Calculated properties

At the Boltzmann equation in PET-MAD, on a structure that the potential relaxed and DFT didn't level, CaSn4Se5 [R-3m] (temperature: 300) shows a mode-averaged relative phonon linewidth ⟨Γ/ω⟩ (MLFF + BTE, 300 K) of 24.36 %. At the r2SCAN+DMFT at 600 K with no U on the anions, paramagnetic level, SrVO3 [C222_1] (double counting: following, bands: r2scan, kelvin: 600, wavelength: 5000) shows a lowest plasmon energy (DMFT, best-conducting or mean polarization) of 1.47 eV. According to DFT (r2SCAN), GaAlO3 [P6_3/mmc] (temperature: 300, grain: 20) has a κL along the highest-κ direction at 300 K (r2SCAN, BTE) of 11.97 W m-1 K-1, an average LTC at 300 K excluding isotope scattering, from r2SCAN Boltzmann transport calculations of 11.94 W m-1 K-1, a r2SCAN BTE 4ph share of heat-carrying phonon scattering at T = 300 K of 3.8 %, a phonon mean free path at which the normalized cumulative κL reaches 0.5 (BTE with r2SCAN, T = 300 K) of 14.0 nm, a lattice thermal conductivity along the a axis at 300 K from the Boltzmann transport equation with r2SCAN of 11.83 W m-1 K-1 and a component of the lattice thermal conductivity tensor along b at 300 K (DFT-r2SCAN, BTE) of 11.83 W m-1 K-1. According to r2SCAN+U, RbFeO2 [P4_12_12] has a net magnetization of 0.00 μB/atom. According to DFT (r2SCAN), ZrV2O7 [R-3] has a calculated band gap of 2.98 eV. Experimentally, ZrV2O7 (Pa-3) has an optical gap of 2.05 eV (ceramic, 298 K, UV-vis absorption). At the Ziman's formula (on r2SCAN's electron-phonon coupling, with PBEsol's spin-orbit correction) level, La3ThP4 [Pm-3m] (spin-orbit: if heavy) shows a r2SCAN phonon-limited temperature coefficient of resistivity α at 300 K with any correction for spin-orbit coupling of 0.376 % per K. At the DFT (r2SCAN) level, the (0001) surface of Y2GaSiI2 [P3m1] shows a surface energy per unit area of 0.02 J/m^2. According to AMSET without the carriers' screening of phonons (r2SCAN's bands fitted to HSE06's, with spin-orbit coupling), ZnBiSb [P41212] (temperature: 600, bands: hse06, carriers: electrons, doping: 19) has an intrinsic electron–polar-phonon scattering rate at 600 K of 13.7 per ps and an AMSET-predicted Seebeck coefficient α at 600 K for 10¹⁹ cm⁻³ electron doping of -402 μV/K. According to r2SCAN+U, MnPdPt2O6 [Cccm] has a modulus of rigidity of 68 GPa and a Young's modulus (Y) of 183 GPa. According to r2SCAN+rVV10, the (11-20) K6LiCoTa4O12F6 surface [P-3m1] (no spin) has a surface energy per unit area of 0.99 J/m^2. According to DFT (r2SCAN), Pt10Zn7Ga3 [Pmm2] has a formation energy from the elements of -0.62 eV atom⁻¹. According to GW (G₀W₀@r2SCAN), RuN3F2 [P-1] (start: r²SCAN) has a calculated band gap of 4.40 eV. According to DFT (r2SCAN), ScCuAl4 [I4/mmm] has a formation energy from the elements of -0.38 eV atom⁻¹. At the phonons alone in r2SCAN, at 300 K level, Pt5InAs [P4/mmm] shows a mean free path of conduction electrons at 300 K with the r2SCAN meta-GGA of 32.0 nm. At the r2SCAN+U level, Cu2MgTi2Ta2O12 [Pnnn] shows a mass density of 6.41 g/cm^3 and a signed distance to the hull of all other phases (positive above) of 42 meV atom⁻¹. According to hybrid DFT (HSE06), Tl2BiInS4 [R-3m] has a calculated direct band gap of 1.18 eV. At the r2SCAN+rVV10 level, NaBiSe2 [Fd-3m] shows a mass density of 6.15 g/cm^3, a signed distance to the hull of all other phases (positive above) of -76 meV atom⁻¹ and a cohesive energy of 3.13 eV atom⁻¹. When NaBiSe2 (NaCl type, disordered cations, Fm-3m) is measured, the density is 6.4 g/cm³ (powder, pycnometer). According to DFT (r2SCAN), Hf2B2N [R-3m] has a cell volume per atom of 10.6 Å³/atom. At the DFT (r2SCAN) level, Ti8C3N4 [C2/m] shows a formation energy from the elements of -1.50 eV atom⁻¹. At the DFT-PBEsol level, InWN2 [P6_3/mmc] shows a net magnetization of 0.00 μB/atom. At the hybrid DFT (HSE06) level, YRuO4 [P2_1/c] shows a calculated band gap of 1.89 eV. At the DFT (r2SCAN) level, TbNi4Au [F-43m] shows a hyperbolic bandwidth of 0.00 eV, a metric chroma (C*) of 8, a CIE 1976 lightness (L*) of 84, a redness (a*) of -2, a yellowness (b*) of 7 and a lowest plasma energy Ep over electric-field directions of 3.24 eV. At the r2SCAN+rVV10 level, the (001) NaAlS2 surface [Pbca] shows a surface energy per unit area of 0.68 J/m^2. At the r2SCAN+rVV10 level, ordered Mg0.5Cd0.5Te0.5Se0.5 [R3m] shows a cell volume per atom of 30.4 Å³/atom.